Computed values

ScTaO$_4$ (scandium tantalate) (Cmmm) / LDA / calculated minimum direct energy gap: 2.587 eV
BaCa2PAs (P4mm) / HSE06@PBE / calculated minimum direct energy gap: 2.519 eV
Ge$_3$Si$_3$N$_8$ (P-6) / GGA-PBEsol / calculated minimum direct energy gap: 2.994 eV
NbAl$_2$SbO$_8$ (Cm) / r²SCAN / calculated minimum direct energy gap: 3.970 eV
CdMgTe$_2$ (R3m), at the lattice parameters of MgZnTe$_2$ / GGA-PBEsol / calculated minimum direct energy gap: 1.586 eV
AlGa$_2$PAs$_2$ (Imm2) / GW (G0W0@PBE) / calculated minimum direct energy gap: 1.937 eV
AgScRb$_2$Cl$_6$ (P4/mmm) / HSE / calculated minimum direct energy gap: 3.702 eV
CdN$_2$ (I4/mmm) / rev-vdW-DF2 / calculated minimum direct energy gap: 3.259 eV
wurtzite AlAs (P63mc), +3% biaxial strain in the (0001) plane, other dimensions held / GGA-PBE / calculated minimum direct energy gap: 1.208 eV [measured: unstrained AlAs (F-43m): smallest direct gap = 3.02 eV (300 K)]
Sr2LaNbO6 (Pmm2), +3% biaxial strain in the (001) plane, other dimensions held / GGA-PBE / calculated minimum direct energy gap: 2.734 eV
SnTiPbBaO$_6$ (F-43m), uniaxially strained by +2.4% along [001] / GW (G0W0@PBE) / calculated minimum direct energy gap: 3.876 eV
wurtzite aluminum phosphide (P6$_3$mc), uniaxially strained by +3% along [11-20] / GGA-PBE / calculated minimum direct energy gap: 2.049 eV [measured: unstrained AlP (zincblende, F-43m): smallest direct gap = 3.62 eV (300 K, excitonic gap, photoluminescence)]